First-principles data

According to PBE0-D3(BJ), the gas-phase reaction ZrF4(PMe3) → ZrF4 + PMe3 has a d(Zr-P) to the leaving ligand in the reactant of 2.873 angstrom, a Σ(Wiberg-Mayer bond orders) to the leaving ligand of 0.35, a relaxed stretching force constant of the bond being broken of 61 N/m, a Q_Bader(L), L = leaving ligand, reactant geometry of 0.14 e and an electronic dissociation energy to unrelaxed fragments of 117 kJ mol⁻¹.